DFT results

We ran r2SCAN+SOC on a magnesium atom occupying an indium lattice site in Ti₂In (space group Cmcm) (sublattice concentration 1/12) (remark: doubtful: it includes the strain energy of another functional's geometry) and found that its substitution energy E_sub is 1.15 eV. We ran LDA on Hg substituting for Zn (site 1 of 3) in MgZn3S4 (space group Cm) (1 in 12) (remark: doubtful: it includes the strain energy of another functional's geometry) and found that its substitution energy E_sub is 1.38 eV. We ran N12 on an iridium atom occupying a rhodium lattice site in BaRh₂P₂ (space group I4/mmm) (sublattice concentration 1/10) and found that its substitution energy E_sub is 0.24 eV. We ran r2SCAN+rVV10 on a germanium atom occupying a nickel lattice site in L12 MnNi₃ (sublattice concentration 1/24) and found that its substitution energy E_sub is -0.62 eV. When a calcium atom occupying a strontium lattice site in Sr₂PdCu₃Sn₄ (space group C222) (sublattice concentration 1/6) is calculated with PET-OMAD-S (machine-learned potential), the substitution energy E_sub is 0.18 eV. When a selenium atom occupying an iodine lattice site (site 2 of 3) in Ti₂BrI₅ (space group Amm2) (sublattice concentration 1/20) is calculated with rVV10, the substitution energy E_sub is 0.27 eV. We ran LDA on a bismuth atom occupying an antimony lattice site in HgSbP (space group P3m1) (sublattice concentration 1/9) (remark: doubtful: it includes the strain energy of another functional's geometry) and found that its substitution energy E_sub is 0.13 eV. When a silver atom occupying a ruthenium lattice site in L12 NbRu₃ (sublattice concentration 1/24) is calculated with HSE06, the substitution energy E_sub is 0.97 eV. When a lead atom occupying an aluminum lattice site (11-fold site) in Pt₂Al₃ (space group P3̄m1) (sublattice concentration 1/27) is calculated with r2SCAN+rVV10, the substitution energy E_sub is 2.54 eV. When a mercury atom occupying an aluminum lattice site in rhombohedral LaAlO₃ (sublattice concentration 1/14) is calculated with HSE06 (remark: doubtful: it includes the strain energy of another functional's geometry), the substitution energy E_sub is 11.93 eV. We ran r2SCAN+rVV10 on a magnesium atom occupying a silver lattice site in Au₅Ag (space group P4/mmm) (sublattice concentration 1/4) and found that its substitution energy E_sub is -1.11 eV. When a mercury atom occupying a zinc lattice site (next to 6 Pd and 8 Zn) in Pd₂Zn₃ (space group R3̄m) (sublattice concentration 1/21) is calculated with r2SCAN, the substitution energy E_sub is 1.00 eV. When a vanadium atom occupying a molybdenum lattice site in MoNi₂Si₃ (space group Pmc2₁) (sublattice concentration 1/4) is calculated with vdW-DF2, the substitution energy E_sub is 0.13 eV. We ran HSE06 on an indium atom occupying a platinum lattice site in L12 Pt₃Sn (space group Pm3̄m) (sublattice concentration 1/24) and found that its substitution energy E_sub is 0.72 eV. When a nitrogen atom occupying an oxygen lattice site (site 6 of 8) in HfTi₂GeO₈ (space group Pmm2) (sublattice concentration 1/32) is calculated with PBEsol, the substitution energy E_sub is 4.69 eV. We ran PET-OMat-S (machine-learned potential) on a cadmium atom occupying a copper lattice site in Cu₃AsS₄ (space group P4̄3m) (sublattice concentration 1/12) and found that its substitution energy E_sub is -0.20 eV. We ran r2SCAN on a carbon atom occupying a nitrogen lattice site in ZrTiN (space group Pmmn) (sublattice concentration 1/8) and found that its substitution energy E_sub is 1.72 eV. When a strontium atom occupying a zirconium lattice site in Co₂ZrSi₂ (space group I4/mmm) (sublattice concentration 1/5) is calculated with LDA (remark: doubtful: it includes the strain energy of another functional's geometry), the substitution energy E_sub is 2.11 eV. We ran HSE06 on a silver atom occupying a copper lattice site in CuO (space group I4/m) (sublattice concentration 1/16) and found that its substitution energy E_sub is 0.72 eV. When a nitrogen atom occupying an oxygen lattice site (site 1 of 3) in CaSeO₄ (space group Cmce) (sublattice concentration 1/16) is calculated with HSE06, the substitution energy E_sub is 4.84 eV. When a niobium atom occupying a hafnium lattice site in CaY₂HfP₄ (space group P2/m) (sublattice concentration 1/4) is calculated with r2SCAN, the substitution energy E_sub is 1.71 eV. When a mercury atom occupying a zinc lattice site (site 2 of 3) in CsCdZn₃As₃ (space group Pmm2) (sublattice concentration 1/12) is calculated with PBEsol, the substitution energy E_sub is 0.60 eV. When a cadmium atom occupying a silver lattice site in delafossite AgAlO₂ (space group R3̄m) (sublattice concentration 1/7) is calculated with LDA (remark: doubtful: it includes the strain energy of another functional's geometry), the substitution energy E_sub is 0.26 eV. When a zinc atom occupying a gold lattice site in RbKAuP (space group P2₁/m) (sublattice concentration 1/8) is calculated with PBEsol (remark: doubtful), the substitution energy E_sub is 0.99 eV.